First-principles data

We ran r2SCAN+SOC on neutral Se on the Sn site (site 2 of 2) in PtSe$_{8}$Sn$_{2}$Ti [P2/m] (relative to the pure elements, supercell of 24 atoms) (remark: doubtful: it includes the strain energy of another functional's geometry) and found that its energy of formation is 1.6 eV.
We ran DFT-PBEsol on neutral W on the Pd site in Pd$_{12}$W [Im$\bar{3}$] (in the tungsten-rich limit, using a cell of 26 atoms) and found that its energy of formation is 0.1 eV.
We ran SevenNet-0 (machine-learned potential) on neutral Al on the In site in AlIn$_{2}$N$_{6}$Sc$_{3}$ [P$\bar{3}$m1] (relative to the pure elements, supercell of 36 atoms) and found that its energy of formation is -2.7 eV.
We ran WC on a neutral Te vacancy in Al$_{2}$Se$_{3}$TeZn [P1] (relative to the pure elements, supercell of 35 atoms) (remark: doubtful: it includes the strain energy of another functional's geometry) and found that its energy of formation is 2.7 eV.
When a neutral Ca vacancy (12-fold site) in Ca2La2Ru [P4/mmm] (30-atom cell, from the pure elements) is calculated with SOGGA (remark: doubtful: it includes the strain energy of another functional's geometry), the energy of formation is 1.2 eV.
When neutral Te on the Se site (site 2 of 3) in ordered InTe$_{0.5}$Se$_{0.375}$S$_{0.125}$ [P3m1] (relative to the pure elements, supercell of 48 atoms) is calculated with rVV10, the energy of formation is 0.3 eV.
When a neutral Au-on-Ge antisite (4-fold site) in Ba2MgAu4Ge3 [P-4m2] (30-atom cell, from the pure elements) is calculated with DFT-PBEsol, the energy of formation is 0.4 eV.
We ran DFT (LDA) on a neutral Al interstitial in Al$_{4}$In$_{2}$P$_{5}$Sb [P3m1] (relative to the pure elements, supercell of 36 atoms) (remark: doubtful: it includes the strain energy of another functional's geometry) and found that its energy of formation is 2.6 eV.